Simulation summary

Compound	Symmetry	Case	Theory	Calculated bandgap [eV]
NaCaLaBr6	P3	-	GW (G₀W₀@r²SCAN)	6.60
NiPtAl₄	P4/mmm, #123	-	DFT-HSE06	0.00
CdSbBr	P2₁/m, #11	-	SCAN0	2.05
LiLa₂NbO₆	P2₁/c, #14	(001)-plane biaxial strain: +1%	HISS	5.79
AlCo₃Ge₂	P6/mmm, #191	-	DFT-HSE06	0.00
Ti4NiPd	P4/mmm	-	optB86b-vdW	0.00
CsRbSn₂O₃	R3̄m, #166	(101̄0)-plane biaxial strain: -1.6%	DFT-HSE06	1.75
Cl	R3̄m, #166	-	DFT (LDA)	0.85
ordered Hg₀.₇₅Zn₀.₂₅Te	Pm, #6	-	r²SCAN+D3(BJ)-ATM	0.00
CdIn₂SiN₄	I4̄2m, #121	under 15 GPa pressure	DFT-PBEsol	0.75
MgCdZn₄Te₆	P3m1, #156	-	DFT (LDA)	0.76
LaNi2As2	I4/mmm	+1.5% biaxial strain in the (001) plane	HSEsol	0.00
YZrF₆	Fm3̄m, #225	+1.5% strain applied along the [110] axis	r²SCAN+rVV10	0.00
CaZnSn	P63mc	at 0.5 GPa	DFT-HSE06	0.00
Y₃NiLi₂Al₃	P6̄2m, #189	with the lattice vectors of Y₃NiZn₂Al₃	DFT-r2SCAN	0.00
NiSnF₆	R3̄, #148	-2% strain applied along the [0001] axis	DFT (LDA)	1.11